Computed values

compound; theory; hole barrier from the first layer into the second [eV]; calculated first layer's gap [eV]; calculated second layer's gap [eV]
KTa0.5Sb0.5O3/Y0.5Bi0.5ScO3 on NdScO3(001); a dielectric-dependent hybrid+SOC; -1.113; 4.753; 4.202
BiScO3/La0.5Y0.5LuO3 interface, pseudomorphic on BiScO3(001); a dielectric-dependent hybrid+SOC; 0.391; 3.488; 6.431